- α-cristobalite SiO₂(101) slab bearing 4.9 single silanols (≡Si-OH) per square nanometer of surface, band of the symmetric N-C stretch of CH3 bonded to N (mixed with the N-N stretch of NH bonded to Hf and N; one mode per cell) at the reacting site after the step O-HfCl3* + Me2NNH2 → O-HfCl2(NHNMe2)* + HCl (earlier: HfCl4 binds at O-H and loses Cl as HCl), 1.6 nm² cell: r2SCAN+rVV10 (remark: not checked against measurements; the product may have lower forms) absolute IR intensity A per cell (E-field perpendicular to the surface) 3.2 km/mol
- clean 2×1-reconstructed Si(001) surface, band of the Sn-B stretch of BH2 bonded to Si and Sn (one mode per cell) at the reacting site after the step BH3(g) → BH2* + H* (at the two atoms of one dimer (bare Si and bare Sn)), 2.4 nm² cell: r2SCAN+rVV10 (remark: not checked against measurements; the product may have lower forms) absolute IR intensity A per cell (E-field perpendicular to the surface) 0.3 km/mol
- monoclinic HfO₂(001) surface after amination, with 3.8 bridging NH₂ per nm² and 3.8 bridging OH per nm², band of the bend of OH bonded to two Hf (the 3rd highest in wavenumber of 3 such; 2 modes per cell) at the reacting site after the step N-H* + HfCl4 → N-HfCl3* + HCl, 1.1 nm² cell: rev-vdW-DF2 (remark: not checked against measurements; the product may have lower forms) absolute IR intensity A per cell (E-field perpendicular to the surface) 25 km/mol
- amorphous InGaZnO₄ slab bearing 6.9 OH per square nanometer of surface, band of the antisymmetric Ga-C stretch of CH3 bonded to Ga (one mode per cell) at the reacting site before the step O-GaMe2* + H2O → O-GaMe(OH)* + CH4 (earlier: GaMe3 binds at O-H and loses Me as CH4), 1.2 nm² cell: DFT-PBEsol (remark: not checked against measurements; one small patch, and a learned potential made the glass; noisy force constants; rough, from few k-points) infrared intensity per cell, sum of the two in-plane polarizations 39 km/mol
- hydroxylated α-Al₂O₃(0001) slab bearing 15.3 bridging OH per square nanometer of surface, band of the Hf-O stretch of O bonded to two Al and Hf (mixed with the Al-O stretch of O bonded to two Al and Hf; one mode per cell) at the reacting site after the step O-H* + HfCl4 → O-HfCl3* + HCl, 1.4 nm² cell: rev-vdW-DF2 (remark: not checked against measurements; the product may have lower forms) absolute IR intensity A per cell (E-field perpendicular to the surface) 110 km/mol